* C15 Cu2Mg: PBEsol (remark: not checked against measurements) G/A (ballistic) across (001) 0.910 ×10¹⁵ S/m², G/A (ballistic) across (110) 0.949 ×10¹⁵ S/m², G/A (ballistic) across (111) 0.893 ×10¹⁵ S/m², mean ballistic G/A, averaged over all planes 0.927 ×10¹⁵ S/m²
* anatase TiO2 with 1 Zr for Ti in 8 formula units, (001) film at +2% biaxial strain, space group P2, the ideal anatase cell's axes a ≤ b: LDA (remark: not checked against measurements; the cell is polar, so this may be a frozen ferroelectric's response; includes local shifts around the defects) polarization P from ionic displacements and formal charges 2.1 μC cm⁻²
* the gas-phase reaction MoFCl4 → MoFCl3 + Cl: r2SCAN-D4//PBE0-D3(BJ) bond-breaking enthalpy at 298 K 232.5 kJ/mol
* W (110), bare, bis(ethylcyclopentadienyl)ruthenium adsorbed on a full inhibitor layer of ethanol (bound by EtOH → C2H5O* + ½ H2; 6.7 per nm²), less one molecule per cell,, surface cell area 1.48 nm², p = 10 Pa: transition-state theory on optB88-vdW//r2SCAN+rVV10 (remark: not checked against measurements; the reference layer relaxed to a lower form; with estimated vibrations) log10(equilibrium coverage) of the molecularly adsorbed species at 250 °C, as a fraction of sites and with reactions neglected -8.0